TASK on r2SCAN geometries run on ZnTe (space group F-43m) doped with 2.8×10²⁰ cm⁻³ Ga occupying 1.56% of the Zn sublattice, neutral dopant repeated periodically, cell clamped at the dopant-free r2SCAN+rVV10 lattice, SO coupling ignored (remark: not checked against measurements) finished: share of the conduction band edge on Ga = 0.7 %, spin splitting of the conduction band edge (minority minus majority) = 0.014 eV